Computed values

Within r2SCAN, Ba2AgIn in P4/mmm is found to have a DOS at EF of 0.57 per eV per atom.